First-principles data

theta-Al2O3 in C2/m, vacancy of Al next to interstitial H, charge 0, C1 symmetry, atom: the defect's H, with 1 O as neighbours by r2SCAN → H···O distance to the nearest acceptor that the O–H bond points toward 2.12 Å, oxygen–oxygen distance from the donor to the closest acceptor that its O–H bond points towards 2.93 Å, ∠O–H···O (nearest acceptor faced by O–H) 140 degrees